With r2SCAN+rVV10, we obtain for the etch step (*O)2SiF2 + PF5(g) → (*O)SiF3 + *OPF4 (PF5 breaking the Si-O back bond; once the site has reacted with 1 HF) on amorphous SiO2 surface with a coverage of 4.1 OH/nm² (at the Si that starts bonded to F at 1.57, F at 1.58, O at 1.59 and O at 1.61 Å, whose 1.59 Å bond breaks, 1.45 nm² cell) (remark: one patch of a glass that a learned potential made; one site of one small amorphous model; the surface is metastable, as it has a lower form) a product Si-F bond length (new bond) of 1.57 Å and a product O-P bond length (new bond) of 1.56 Å.
Calculations on the etch step (*O)(*Si)(*SiF)SiF + HF(g) → (*O)(*Si)SiF2 + *SiHF (HF breaking the Si-Si dimer bond; O inserted in one of its back bonds) on Si(100)(2×1) with two F atoms per dimer (one on each Si) (1.18 nm² cell) with r2SCAN+rVV10 yield a product Si-F bond length (new bond) of 1.58 Å and a product Si-H bond length (new bond) of 1.48 Å.
With r2SCAN+rVV10, we obtain for the etch step (*N)3Si(NH2) + HF(g) + HF(g) → (*N)3SiF + HF(g) + NH3(g) (HF replacing NH2, with a second HF as the proton's relay) on β-Si3N4(10-10) with 4.5 NH2 and 4.5 NH per nm² (1.32 nm² cell) a product Si-F bond length (new bond) of 1.62 Å.
With r2SCAN+rVV10, we obtain for the etch step F(g) → F (on the site's own Si), with the surface's Ge-Si (the named bond) parted (the first reaction of F• near the Si-Ge dimer bond of (*Ge)2(*GeF)SiF) on Si0.5Ge0.5(100)-(2×1) with one F per dimer atom (at a site where one Si atom starts bonded to F at 1.59, Ge at 2.38, Ge at 2.39, Ge at 2.46 Å, 1.22 nm² cell) (remark: one random arrangement of the alloy) a Si-F distance of the newly formed bond in the product of 1.59 Å.